First-principles data

Formula; Symmetry; Method; Result
CuIn3Se5; Fdd2; r²SCAN; "density 5.43 g/cc; energy above the lowest-energy combination of other phases -1 meV/atom; cohesive energy 3.28 eV atom⁻¹"
Co₂Ni₇; P-31m, #162; r²SCAN; magnetization M 0.97 μB/atom